Simulation summary

| Compound | Space group | Case | Theory | Mean density of states in a window of roughly ±0.4 eV centred on EF [states/eV per atom] |
|---|---|---|---|---|
| ε-TaN | No. 189 | La_Ta (6-fold site), on 1 of 18 sublattice sites | HSE12s | 0.109 |